Calculations on SrSCl (space group No. 64) with DFT-HSE06 yield a calculated VBM–CBM gap of 3.03 eV.
Calculations on Sc2CuAl3 (space group R-3m) with linear response in r2SCAN yield an electron-phonon coupling constant of 0.30.
With Boltzmann equation in r2SCAN+rVV10, we obtain for ordered CdTe0.5Se0.5 (space group No. 115) a fraction of the phonon thermal conductivity carried by interband tunneling at 300 K (r2SCAN BTE) of 1.82 %, a ratio of maximum to minimum directional lattice thermal conductivity at 300 K from the Boltzmann transport equation with the r2SCAN functional of 1.06, a minimum principal component of κph(300 K) from the BTE at the r²SCAN level of 3.38 W m⁻¹ K⁻¹, a mean relative phonon linewidth at 300 K (BTE, r2SCAN) of 3.05 % and an orientation-averaged phonon thermal conductivity at 300 K from r²SCAN Boltzmann transport calculations of 3.51 W m⁻¹ K⁻¹.
With r2SCAN+U, we obtain for Li2Mn3B3O9 (space group No. 1) a largest site-resolved magnetic moment of 4.18 μ_B, a saturation magnetization of 0.00 T and an energy by which FM order is favored over the best competing order of -13 meV per magnetic atom.
With HSE06, on the structure from r2SCAN+rVV10, we obtain for Sb2TeSe2 (space group No. 166) an ε∞ (HSE06) of 24.80.
With r2SCANh, we obtain for MgLiBN2 (space group No. 119) a magnetic moment of 0.00 Bohr magnetons per atom.
Calculations on GdMnO3 (space group Pnma) with Boltzmann equation in r2SCAN+U (remark: without scattering by spins) yield a ratio of κph along the most conductive direction to that along the least conductive (300 K, Boltzmann equation, r²SCAN+U) of 1.37, a minimum over directions of the lattice thermal conductivity κl at 300 K from Boltzmann transport using r2SCAN with a Hubbard U correction of 4.95 W m⁻¹ K⁻¹ and an average lattice thermal conductivity at 300 K (r2SCAN+U) of 5.78 W m⁻¹ K⁻¹.
With DFT-r2SCAN, we obtain for chalcopyrite ZnGeP2 (space group No. 122) a mass density of 4.17 g/cc, a formation energy with respect to competing phases of -42 meV per atom and a cohesive energy of 3.32 eV atom⁻¹. In experiments on it, the density is 4.12 g/cm³ (single crystal).
Calculations on Ag2SiO3 (space group No. 36) with TASK yield a calculated VBM–CBM gap of 1.39 eV.
With LAK, we obtain for Cd2OTe (space group No. 122) a formation energy of -0.87 eV atom⁻¹.
With r2SCAN, from the optical spectrum, we obtain for B19 IrW a free-carrier plasma energy of 6.69 eV.
Calculations on inverse trirutile Mn2TeO6 (space group No. 14) with DFT-HSE06 yield a calculated direct band gap of 1.90 eV.
With r2SCAN+rVV10, we obtain for KNd3Te4 (space group R-3m) a shear modulus of elasticity of 20 GPa and an elastic modulus of 51 GPa.
With r2SCAN+U, we obtain for LiCrGe2O6 (space group C2/c) a calculated direct band gap of 3.20 eV and a calculated Eg (with SOC) of 3.06 eV.
With DFT-r2SCAN, we obtain for Y3SiN2 (space group No. 194) a shear modulus of elasticity of 84 GPa and an elastic modulus of 207 GPa.
With HSE06 with spin-orbit coupling, we obtain for K3Au3Sb2 (space group R-3m) a signed inversion gap at the HSE06 level (positive if normal, negative if inverted) of 1.18 eV, an Eg (HSE06+SOC) of 1.18 eV and a HSE06 topologically non-trivial gap of 0.00 eV.
Calculations on Al3AuTa2 (space group No. 194) with DFT-PBEsol yield a lowest plasma frequency ωp along any direction of 2.06 eV, a maximum plasma frequency over all directions of 3.50 eV, an ωp (E ∥ a) of 2.06 eV, a plasma frequency along the b axis of 2.06 eV, an ωp (E ∥ c) of 3.50 eV and a Fermi velocity (RMS average) of 4.07 10⁵ m/s.
Calculations on alpha-CaZn2P2O8 with DFT-HSE06 yield a calculated direct band gap of 5.94 eV.
Calculations on ZrSc8N6 (space group No. 148) with DFT-r2SCAN yield an electron–phonon coupling constant times mean square phonon energy (r2SCAN, including any spin–orbit correction) of 501 meV² and an Allen–Dynes logarithmic average frequency of 38.5 meV.
Calculations on the SnCu2BaSe4(2 1 1) surface (space group No. 40) with DFT-r2SCAN (remark: may be polar) yield a γ_surf of 0.45 J/m^2.
With DFT-HSE06, we obtain for SiS2 (space group No. 14) a calculated VBM–CBM gap of 4.07 eV.
With r2SCAN+U, with HSE06's ε∞, we obtain for V6O11 (space group P-1) a static dielectric constant of 25.5.
With DFT-PBEsol, we obtain for Sm3NiSi2 (space group Pnma) a formation energy of -0.71 eV atom⁻¹.
With DFT-r2SCAN, we obtain for ZnBa2Si3 (space group No. 69) a magnetic moment of 0.00 Bohr magnetons per atom.